Task: estimate the DFT-PBE result for scheelite-type ThGeO4.
Answer: net spin moment 0.00 μB/atom

Q: What does DFT-r2SCAN give for RbFeF3 [C2/m, No. 12]?
A: The net spin moment is 0.40 μB/atom.
When RbFeF3 (phase not stated) is measured, the saturation moment per atom is 0.103 μB (1.46 K, weak spontaneous moment).

Task: estimate the LAK result for chalcopyrite ZnSiP2 [I-42d, No. 122].
Answer: net spin moment 0.00 μB/atom

Q: What does DFT-r2SCAN give for NaLiSi2O5 [C222_1, No. 20]?
A: The net spin moment is 0.00 μB/atom.

Task: estimate the DFT-r2SCAN result for Ba2Zn15Al2 [R-3m, No. 166].
Answer: net spin moment 0.00 μB/atom

Task: estimate the DFT-r2SCAN result for ZrTiNi2Si2 [Pmn2_1, No. 31].
Answer: net spin moment 0.00 μB/atom

Task: estimate the r²SCAN+rVV10 result for B2O3 [Cc, No. 9].
Answer: net spin moment 0.00 μB/atom

Task: estimate the DFT-r2SCAN result for FeGa2Ge [P4_2/mnm, No. 136].
Answer: net spin moment 0.25 μB/atom

Q: What does DFT-PBE give for Mn2RhPd [Fm-3m, No. 225]?
A: The net spin moment is 0.00 μB/atom.

Q: What does r²SCAN+U give for Li2Co2(SO4)3 [I-4, No. 82]?
A: The net spin moment is 0.00 μB/atom.

Q: What does DFT-r2SCAN give for Pt3Ga [I4/mcm, No. 140]?
A: The net spin moment is 0.00 μB/atom.

Q: What does DFT-r2SCAN give for Rb2NaScSb2 [P-4m2, No. 115]?
A: The net spin moment is 0.00 μB/atom.